r2SCAN on HSE06 geometries gives the C<sub>N</sub>–Ca<sub>Al</sub> pair in wurtzite aluminium nitride (space group #186) (Q = +1, S = 1/2, point group ~Cs) (remark: this charge is never the stable one) a net spin on all the Al atoms of -0.01 electrons, a net spin on all the C atoms of 0.00 electrons, a net spin on all the Ca atoms of 0.05 electrons and a net spin on all the N atoms of 0.96 electrons.
DD-PBE0 on HSE06 geometries predicts that the Zn<sub>Al</sub>–v<sub>Al</sub> pair in alpha-aluminum(III) oxide (space group #167) (net charge -2, spin quantum number 1, approx. C1 local symmetry) has a net spin on all the Al atoms of -0.03 electrons, a net spin on all the O atoms of 2.01 electrons and a net spin on all the Zn atoms of 0.01 electrons.